Computed values

Within r²SCAN+U, Fe$_{2}$Bi$_{5}$O$_{12}$ in C2/m, No. 12 is found to have a net moment of 0.00 μB/atom.

Within r²SCAN, the L12 GaNi$_{3}$(111) surface (top layer GaNi3, then GaNi3) is found to have a tensile surface stress averaged over directions of 2.4 N/m.

Mn on Cu's site in Cu2CdGeTe2Se2 in Fmm2 was studied in r²SCAN+rVV10 with HSE06 band edges (remark: further charges may be stable), where its unpaired electrons (charge +1) equals 5.

TiBr$_{2}$F in Immm, No. 71 was studied in r²SCAN+U+rVV10, where its exfoliation energy equals 13.3 meV/Å², its exfoliation energy equals 48 meV/atom, its layer ionisation energy equals 6.61 eV and its layer electron affinity equals 4.90 eV.

Within r²SCAN with HSE06 band edges, an O dopant on an As site in Zn$_{2}$Si$_{2}$SbAs$_{3}$ in C2, No. 5 (Wyckoff position 4c at (0.25, 0.27, 0.74)) is found to have a zero phonon line (electron capture at charge 0) of 0.84 eV, a relaxation energy (electron capture at charge 0) of 0.19 eV, a mean phonon energy (electron capture at charge 0) of 23 meV, a lower bound on the Huang Rhys factor (electron capture at charge 0) of 8.2, a classical barrier to nonradiative capture (electron capture at charge 0) of 0.57 eV and an emission peak if radiative (electron capture at charge 0) of 0.65 eV.

the TlTi$_{2}$C(10-10) surface in P6$_{3}$/mmc, No. 194 (top layer Tl (out of Ti$_{2}$Tl), then 2 Ti (out of Ti$_{2}$Tl) and 2 C) was studied in r²SCAN, where its work function equals 3.99 eV.

A vacancy–Mg defect pair ($\mathrm{Va_{Al}}$–$\mathrm{Mg_{Al}}$) in θ-Al$_{2}$O$_{3}$ in C2/m, No. 12 was studied in HSE06 (remark: Mg_Al–v_Al(-3) may not be converged; Mg_Al–v_Al can rearrange into a lower defect), where its transition level above valence band (-2/-3) equals 2.16 eV and its transition level below conduction band (-2/-3) equals 4.41 eV.

Within r²SCAN with HSE06 band edges, a vacant S site in ordered BeSe$_{0.5}$S$_{0.5}$ in I-42d, No. 122 (defect formation energy minimized over growth conditions) (remark: further charges may be stable) is found to have a formation energy with Fermi level in mid gap of 2.85 eV.